First-principles data

compound & functional & remark & thermodynamic energy threshold E$_{thr}$ at 0 K [eV] \\
\hline
gas-phase ion-pair formation e⁻ + AsH2(SiMe3) → AsH2⁻ + SiMe3⁺ + e⁻ & PBE0-D3(BJ)//ωB97X-D3(BJ) & not checked against measurements & 7.98 \\
dissociative electron capture by gaseous GaH$_{3}$(OH$_{2}$) to form the GaH$_{3}$⁻ anion and neutral H$_{2}$O & CCSD(T)//ωB97X-D3(BJ) & not checked against measurements & 0.16 \\
gas-phase ion-pair formation e⁻ + BCl(NEt2) → BCl⁻ + NEt2⁺ (rearranged) + e⁻ & ωB97M-V//ωB97X-D3(BJ) & not checked against measurements & 8.74 \\
gas-phase dissociative ionization e⁻ + AlCp → Al⁺ + Cp + 2 e⁻ & B2GP-PLYP-D3(BJ)//ωB97X-D3(BJ) & not checked against measurements & 9.89 \\